r²SCAN gives an In atom (with a share of the trapped electrons; neighbours O at 2.20, 2.25, 2.41 and 2.44 Å; nearest metal Zn at 2.67 Å; 2.06 Å from the defect) at an O vacancy holding one H (charge -1; as H on metal; the missing O was bonded to 2 In, 1 Ga and 1 Zn; nearest metals In at 2.1 Å, Ga at 2.1 Å, Zn at 2.2 Å, In at 2.3 Å and Zn at 3.3 Å) in a-InGaZnO4 (remark: a learned potential made the glass; it may ionize in a larger cell; metals trap two of the electrons, and in HSE06 such forms are almost never as stable as charge +1) an additional s electron count in the atom's sphere compared with its defect-free value of 0.30.